DFT results

MACE-MPA-0 (machine-learned potential) run on Ta5VPd2 in P-4m2 finished: volume = 16.6 Å³ per atom